Simulation summary

Rh (rhodium) (Fm3̄m, No. 225), brittle cleavage along a (111) sheet of Zn solutes occupying Rh lattice sites, Γ_Zn = 4.0 nm⁻² (1 per 4 primitive 2D cells), cell charge q = 0, cleaved between atomic planes spaced by 2.19 Å by PBEsol on rescaled r2SCAN geometries (remark: the same calculation in r2SCAN missed its lab check; may be of another magnetic state) => change in the relaxed work of separation per Zn atom (its segregation energy from the crystal to the new surface, negative if it embrittles) -0.44 eV, relative change in the relaxed work of separation (from the pure crystal's) -5.9 %
adsorbed Zn monomer on two Zn monolayers grown pseudomorphically on Cu(100) by RPBE (remark: not checked against measurements; a lower route may have been missed; a lower site may have been missed; the adatom is metastable, as it's lower once it enters or rearranges the surface; it may sink or react before it hops; the adatom is partly embedded, or the surface buckles under it; the added element's arrangement is assumed) => barrier for exchange with a surface atom 0.024 eV
α-cristobalite SiO2(101) with 4.9 single silanols per nm², reaction O-Fe(iPr-amd)* + NH3 → O-Fe(NH2)* + HiPr-amd (co-reactant's ligand exchange; following O-H* + Fe(iPr-amd)2 → O-Fe(iPr-amd)* + HiPr-amd; the grafted Fe is bonded to one O and one OH of the surface; iPr-amd = N,N'-diisopropylacetamidinato), 1.63 nm² cell by transition-state theory on r2SCAN+rVV10 (remark: this method missed its lab check on barriers; the products lie above the transition state) => log10 of the rate constant of crossing the barrier in s⁻¹ (from the adsorbed state, 400 °C) 6.9
V₂AlC (vanadium aluminum carbide) (P6₃/mmc, No. 194), point defect Reᵢ by RPBE on r2SCAN geometries (remark: not checked against measurements) => solution energy (against bulk Re) 3.92 eV
β-Si₃N₄(0001) surface with 6.0 NH₂ and 6.0 NH groups per nm², C atom (in C8H21N3Ta; bonded to N and 3 C) of the adsorbed product of the step N-Ta(NtBu)(NEt2)2* + NH3 → N-Ta(NtBu)(NH2)(NEt2)* + HNEt2 (earlier: Ta(NtBu)(NEt2)3 binds at N-H and loses NEt2 as HNEt2), coverage 0.67 × 10¹⁴ cm⁻² by r2SCAN+rVV10 (remark: the product may have lower forms) => bond length C-N 1.44 Å, shortest bond length C-C 1.53 Å, longest bond length C-C 1.54 Å, height above the adsorbate-free surface's top heavy atom 3.4 Å
an extra W atom in hydrogenated amorphous silicon carbonitride (SiCN:H) with 39% H, charge 0, mean over cells by DD-PBE0 on r2SCAN geometries (remark: not checked against measurements; the glass is a bond-switching model; an electronic state is unsure; a saddle is unconfirmed; a lower path may be missing) => barrier to migrate 10 Å from its lowest site 6.87 eV
H₃PO₄(aq) cleavage of Si-O in Si(CH₂OH)(OH)₂-OSiH₃, a model cluster for a low-k film or a monolayer of silane, 3 added explicit waters, c(etchant) = 1 mol/L, associative path instead of the lowest path located by LC-ωPBE-D3(BJ)/SMD//B3LYP-D4 (remark: this method missed its lab check) => Gibbs energy barrier at 25 °C (largest rise from the reactants or any minimum reached first) 71.7 kJ/mol
CoCl2(10-14) with one added CoCl2 unit, reaction Co* + 2 Cl* + NMe3(g) → CoCl2(NMe3)(g) at the added Co atom (originally bonded to 4 Cl), 1.49 nm² cell by r2SCAN+rVV10 (remark: not checked against measurements) => overall reaction energy per atom removed -0.02 eV
Ti2AlN (P63/mmc), Au migration by the vacancy mechanism, on Al's site, paired with a vacancy of Al by PBEsol on r2SCAN geometries (remark: the same calculation in r2SCAN missed its lab check) => activation energy of diffusion at a fixed vacancy concentration 0.77 eV
otherwise clean Si0.25Ge0.75(001)-2×1, band of the Si-H stretch of SiH bonded to two Ge and Si (one mode per cell) at the reacting site before the step Cl* + H* → HCl(g) (at neighbouring atoms of two dimers in one row (Si-Cl and Si-H)), cell area 2.5 nm² by r2SCAN+rVV10 => mean length of the stretching bonds 1.490 Å, Cartesian force constant between the bond's two atoms (along the bond) 16.4 eV/Å²
substitutional Nb at the Si site 2.1 Å below the Ru/Si-terminated CsCl-type RuSi(110) surface by rev-vdW-DF2 (remark: this method missed its lab check on pure metals) => substitution energy (Nb taken from solid Nb, Si returned to solid Si) 0.21 eV, segregation energy (from the like site 4.2 Å deep, negative if this site is favored) -0.33 eV
Ca- and Nb-codoped o-HfO₂ (Pca2₁), Ca at 6.25% and Nb at 12.5% of the cation sublattice, zero stress, one Hf₂₆Nb₄Ca₂O₆₄ SQS supercell, coherent switching path through the t-phase by PBEsol (remark: the same calculation in r2SCAN+rVV10 missed its lab check; the tetragonal structure is distorted; real films switch at far lower fields) => intrinsic coercive field from the path's steepest slope (forward) 14.7 MV/cm, intrinsic coercive field from the path's steepest slope (backward) 11.6 MV/cm
glassy In₂O₃, In atom (with a share of the trapped electrons; neighbours O at 2.11, 2.24, 2.36 and 2.37 Å; nearest metal In at 2.82 Å; 2.71 Å from the defect) at interstitial H (charge -1; as a hydroxyl; nearest metals In at 2.5 Å, In at 2.6 Å, In at 2.7 Å, In at 2.8 Å and In at 2.9 Å) by HSE06 on r2SCAN geometries (remark: such values missed their lab check, which had only other elements; a learned potential made the glass; it may ionize in a larger cell; metals trap two of the electrons, and in HSE06 such forms are almost never as stable as charge +1; includes a lasting rearrangement of the glass) => quadrupole coupling C_Q of ¹¹⁵In -301 MHz, field-gradient asymmetry η 0.32
near-interface H_i at the GaN(0001)/HfO₂ interface, amorphous HfO₂ side of interface 1, 1.0 Å in, GaN Ga face (0001), bonds to 1 O when q = +1, to 2 Hf when q = -1 by TASK (remark: one site in one model; not converged with the cell's size; the same calculation in HSE06 missed its lab check) => transition level above valence band of GaN (+1/-1) 2.22 eV
amorphous In-Ga-Zn oxide (In:Ga:Zn = 1:4:1), Ga atom (bonded to 5 O at 1.83 to 2.17 Å) (the higher in coupling of 2 such), defect-free, quenched sample 7 by HSE06 on r2SCAN geometries (remark: such values missed their lab check; a learned potential made the glass) => quadrupole coupling C_Q of ⁷¹Ga 22.2 MHz
substitutional Pt on the Zr site in amorphous Ru₅₀Zr₅₀, mean across local environments, one per site by RPBE on r2SCAN geometries (remark: the same calculation in r2SCAN missed its lab check; a learned potential made the glass; some hops end in hardly any well; only 1 site gave a value; sites were chosen for an easy hop of the host's atom) => activation energy of the vacancy hop relative to Zr's own (barrier difference less binding) 0.04 eV
GaAs (gallium arsenide), point defect Sᵢ, at the energy minimum of the migration path by r²SCAN (remark: this method missed its lab check) => lowest principal value of the elastic dipole (positive if it expands the crystal) (charge 0) 4.3 eV, middle principal value of the elastic dipole (positive if it expands the crystal) (charge 0) 6.5 eV, highest principal value of the elastic dipole (positive if it expands the crystal) (charge 0) 21.5 eV
cubic Y2O3, Mn on Y's site, on the Y site with 6 O neighbours at a mean 2.28 Å, net spin 4 μB at charge 0 and 5 μB at charge -1 by DD-r2SCAN (remark: the host also self-traps holes; such values missed their lab check) => vertical emission energy if radiative (hole capture at charge -1) 1.48 eV, vertical photoionization energy (hole release from charge 0) 5.12 eV
hydrolysis of the Sc–N bond in the ScN cluster model ScF₂(H₂O)-NHSc(OH)₂(H₂O) by H2O in aqueous solution, microsolvated by 3 additional waters, hydrolysis in pure water by LC-ωPBE-D3(BJ)/SMD//B3LYP-D4 (remark: this method missed its lab check; the metal has fewer neighbors than in many solids, so may react far more easily than its film; the metal may hold too few waters; ωB97M-V's barriers on metals are below measured ones; forms with a further bridge, which can be much lower, were left out) => Gibbs energy barrier at 25 °C (largest rise from the reactants or any minimum reached first) 45.6 kJ/mol, log10 of the Eyring rate per bond in s⁻¹ (25 °C, in pure water) 4.8
wurtzite ZnO (P63mc), Li on Zn's site next to N on O's site, charge -1, spin 1/2, about C3v symmetry, nucleus: O with 4 Zn at 1.96 to 2.02 Å, 3.07 Å from the atom with the most spin, mean of 3 alike by HSE06 => principal ¹⁷O hyperfine value (smallest in size) -7.95 MHz, principal ¹⁷O hyperfine value (middle in size) -8.05 MHz, principal ¹⁷O hyperfine value (largest in size) -20.0 MHz, core-polarization part of the isotropic ¹⁷O hyperfine coupling 3.05 MHz
reaction NbH3Cp2(g) + 2 SiH3N(CH3)2(g) → NbSi2(s) + 2 CpH(g) + 2 CH3NCH2(g) + 9/2 H2(g) by rev-vdW-DF2 (remark: this method missed its lab check, putting depositions too far uphill) => electronic reaction energy 2.14 eV, reaction free energy with each gas at 1 bar (200 °C) -1.67 eV, reaction free energy with each gas at 1 bar (300 °C) -2.38 eV, reaction free energy with each gas at 1 bar (400 °C) -3.09 eV
Al₀.₇₅Sc₀.₂₅N (wurtzite), Ca content 2.08% and Si content 2.08% of cation sites, cell relaxed to zero stress, single Al₃₄Sc₁₂SiCaN₄₈ SQS, all units switched together via the layered hexagonal phase by r²SCAN (remark: not checked against measurements) => switching barrier 141.0 meV per formula unit, energy of the reversed state relative to the start, with the dopants left in place 11.8 meV per formula unit, spontaneous polarization (half the charge switched along c) 117.6 μC/cm²
VC (Fm-3m), in tension along [100], other stresses relaxed by RPBE => true tensile stress (at 1% tensile strain) 5.26 GPa, true tensile stress (at 2.5% tensile strain) 12.1 GPa
o-hafnium oxide (Pca2₁, No. 29), F_O–La_Hf, lowest-energy configuration for each charge state by r²SCAN (remark: not checked against measurements) => relaxation volume (charge 0) 13.8 Å³, slope of the formation energy with tensile biaxial strain in the (001) plane (charge 0) -261 meV/%, slope of the formation energy with tensile strain under uniaxial stress along [100] (charge 0) -80 meV/%